Computed values

| crystal | theory | remark | Schottky barrier to the conduction band [eV] | Schottky barrier to the valence band [eV] |
|---|---|---|---|---|
| Mg$_5$Ga$_2$ contact on ZnO (0001) | r2SCAN with HSE06 band edges | this method failed its lab check | -0.88 | 3.38 |
| HoTe (100) [Fm$\bar{3}$m]/ScAlN$_2$ (010) [Pmc2$_1$] [wurtzite (10-10)] | r2SCAN+rVV10 with HSE06 band edges | this method failed a lab check: a barrier's change between two metals on one substrate; 4f levels left out | 1.14 | 3.06 |
| Ho (10$\bar{1}$0) [P6$_3$/mmc]/BaSnO$_3$ (100) [Pm$\bar{3}$m] | r2SCAN+rVV10 with HSE06 band edges | this method failed a lab check: a barrier's change between two metals on one substrate; 4f levels left out | -0.94 | 3.52 |
| ScP contact on SiGe (110) | r2SCAN with HSE06 band edges | this method failed its lab check | 0.63 | 0.41 |